First-principles data

HfCs₂O₃ (space group Cmcm) was studied in HSE06, where its calculated least direct gap equals 5.45 eV and its calculated band gap with spin-orbit coupling equals 5.41 eV.

Within HSE06, Sn(SCN)F (space group Pnma) is found to have a calculated least direct gap of 3.84 eV and a calculated band gap with spin-orbit coupling of 3.53 eV.

Ga₃Ir (space group P4₂/mnm) was studied in HSE06, where its calculated least direct gap equals 0.33 eV.

Within HSE06, cubic Y2O3 (space group Ia-3) is found to have a calculated least direct gap of 5.71 eV. As measured, it has a band gap of 5.6 eV (cubic).

MnNa₂O₃ (space group C2/m) was studied in r²SCAN+U, where its calculated least direct gap equals 2.65 eV.

Within HSE06, AlK₃Te₃ (space group P2₁/c) is found to have a calculated least direct gap of 3.13 eV and a calculated band gap with spin-orbit coupling of 2.91 eV.

CrTbTeO₆ (space group P3̄1c) was studied in HSE06 (remark: 4f levels left out), where its calculated least direct gap equals 4.64 eV and its calculated band gap with spin-orbit coupling equals 4.46 eV.

GaBa₃As₃ (space group Cmce) was studied in HSE06, where its calculated least direct gap equals 1.10 eV and its calculated band gap with spin-orbit coupling equals 1.03 eV.

orthorhombic perovskite ZrSrO₃ (space group Pnma) was studied in HSE06, where its calculated least direct gap equals 5.34 eV.

LiKF₂ (space group C2/c) was studied in HSE06, where its calculated least direct gap equals 8.80 eV.

Within HSE06, stannite-type CdCu₂SiTe₄ is found to have a calculated least direct gap of 1.33 eV and a calculated band gap with spin-orbit coupling of 1.07 eV.

Within HSE06, Sr₂B₂O₅ (space group P2₁/c) is found to have a calculated least direct gap of 6.09 eV.